Calculated properties

With PBEsol, we obtain for monoclinic HfWO$_{5}$ in C2/m (+1% uniaxial strain along [001], other dimensions held) a theoretical minimum direct band gap of 2.089 eV.

With HSE12, we obtain for monoclinic AuNbS$_{3}$ in P2$_{1}$/m a theoretical minimum direct band gap of 0.949 eV.

With PBE0@PBE, we obtain for rhombohedral ordered Y$_{2}$Hf$_{0.5}$Zr$_{1.5}$O$_{7}$ in R$\bar{3}$m (+3% biaxial strain in the (0001) plane) a theoretical minimum direct band gap of 5.481 eV.

Calculations on CBrN in Pmmn with HLE17 yield a theoretical minimum direct band gap of 5.608 eV.